DFT results

With a dielectric-dependent hybrid + SOC, we obtain for LaScO3/La0.5Y0.5Sc0.5In0.5O3, pseudomorphic on KTaO3(001) a band offset VBM(LaScO3) − VBM(La0.5Y0.5Sc0.5In0.5O3) of 0.008 eV, a computed band gap Eg of LaScO3 of 6.200 eV and a computed band gap Eg of La0.5Y0.5Sc0.5In0.5O3 of 6.422 eV.

Calculations on P63/mmc WB2(10-12) on P4/mmm PdHg(101) with r²SCAN+rVV10 yield a work of interfacial separation of 2.68 J m-2, a shortest interfacial contact distance of 2.12 Å and a Φ(WB2) − Φ(PdHg) of 0.05 eV.

With r²SCAN+rVV10 with HSE06 band edges, we obtain for a tetragonal AlGaAs2(001) [zincblende (100)]/monoclinic ZnAs2(100) heterostructure a band offset VBM(AlGaAs2) − VBM(ZnAs2) of 0.04 eV and a band offset CBM(AlGaAs2) − CBM(ZnAs2) of 0.91 eV.

With r²SCAN+rVV10 with HSE06 band edges, we obtain for PdSe2/PtSe2 bilayer (remark: this method failed a lab check: barrier for holes) a band offset VBM(PtSe2) − VBM(PdSe2) of 0.140 eV.

With r²SCAN+rVV10, we obtain for Pnma Ca2Ge(001) on P4/nmm LaSF(001) a work of interfacial separation of 0.87 J m-2, a shortest interfacial contact distance of 2.70 Å and an interfacial dipole of -1.51 eV.

With r²SCAN+rVV10, we obtain for I4/mmm MoSi2(001) on Fm-3m TaC(100) a work of interfacial separation of 3.60 J m-2, a shortest interfacial contact distance of 1.89 Å and a Φ(MoSi2) − Φ(TaC) of 0.94 eV.

With r²SCAN+rVV10 with HSE06 band edges, we obtain for trigonal GeO2(10-11) with an orthorhombic HfSi2(010) overlayer (remark: this method failed a lab check: a barrier's change between two metals on one substrate) an n-type barrier height of 0.43 eV and a p-type barrier height of 5.00 eV.

With r2SCAN, we obtain for Ge(111) contacted by W5Si3 an interface energy of 1.38 J m-2.